Computed values

AsCV₃ (Cmcm, #63)
functional: DFT (r2SCAN)
N_3d(EF) of V in states/(eV·V atom): 0.98
N_2p(EF) of C in states/(eV·C atom): 0.076
N_4s(EF) of As in states/(eV·As atom): 0.019
N_4p(EF) of As in states/(eV·As atom): 0.14

Ir₃La₂P₄Pt (P4̄m2, #115)
functional: DFT (r2SCAN)
N_5d(EF) of La in states/(eV·La atom): 0.38
N_4f(EF) of La in states/(eV·La atom): 0.079
N_5d(EF) of Ir in states/(eV·Ir atom): 0.40
N_5d(EF) of Pt in states/(eV·Pt atom): 0.49
N_3p(EF) of P in states/(eV·P atom): 0.21